First-principles data

r2SCAN+rVV10 predicts that Pd(acac)2 adsorbed on α-cristobalite SiO2(101) with 4.9 single silanols per nm² (coverage 0.61 per nm², intact) (remark: this method missed its lab check) has a ΔE_ads (negative means binding) of -1.55 eV.
HSE06-D3//r2SCAN+rVV10 predicts that SiH3(NEt2) adsorbed on Si(100)-(2×1), with one OH and one H on each dimer, and every OH on the same side of the row (coverage 0.85 per nm², intact) (remark: not checked against measurements) has a ΔE_ads (negative means binding) of -0.70 eV.
rev-vdW-DF2//r2SCAN+rVV10 predicts that Sb(SiMe3)3 adsorbed on hydroxylated α-Al2O3(0001), with 15.3 bridging OH per nm² (coverage 0.73 per nm², intact) (remark: not checked against measurements) has a ΔE_ads (negative means binding) of -0.90 eV.
RPBE-D3//r2SCAN+rVV10 predicts that WF6 on clean monoclinic HfO2(-111) (coverage 0.76 per nm², intact) (remark: not checked against measurements; at best metastable, as a reacted form is lower in r2SCAN+rVV10) has a ΔE_ads (negative means binding) of -1.71 eV.